PBEsol on r2SCAN+rVV10 geometries run on slab model of the tetragonal ZrO2 (101) surface (P42/nmc, free-standing, 6 cation layers), indexed on a 3.6 × 3.6 × 5.2 Å cell, 1×2 cell, bare, doped with 2 Al for Zr and 1 O vacancy per 91 Å² cell, dopants in the second cation layer (remark: not checked against measurements; includes a move of the O vacancy to the surface) finished: Al incorporation energy with corundum as the source and monoclinic ZrO2 as the sink = 0.433 eV per Al, doping-induced shift of the dopant-side vacuum level relative to the far-side vacuum level = -0.49 eV